{"compound": "gaseous Ni(C6H9O2)2 (C6H9O2 has SMILES CC(=O)C(C)=C(C)[O-])", "system": "from the crystal with space group P-1, 1 formula unit per primitive cell", "method": "rev-vdW-DF2", "remark": "a free molecule has an imaginary mode", "electric dipole moment [D]": 0.00, "mean Ni-O bond length [Å]": 1.830}
{"compound": "isolated neutral Rh–Ta diatomic system", "system": "lowest state found, positive when the dipole vector (− to +) points toward Ta", "method": "scalar-relativistic r2SCAN", "μ(R = 0.8 Å) [D]": 0.77, "μ(R = 0.9 Å) [D]": 2.12, "μ(R = 1 Å) [D]": 1.73, "μ(R = 1.1 Å) [D]": 1.50, "μ(R = 1.2 Å) [D]": 1.21, "μ(R = 1.3 Å) [D]": 0.59}